DFT results

Calculations on Cr(110) on Y2SiO5(001) (X2 oxyorthosilicate structure) with r²SCAN+rVV10 (remark: this method failed a lab check: a work of adhesion's change between two substrates) yield a work of separation W_sep of 1.39 J/m^2, a work of adhesion (lesser of the work of separation and twice the metal surface energy) of 1.39 J/m^2 and a θ_c of 124 degrees.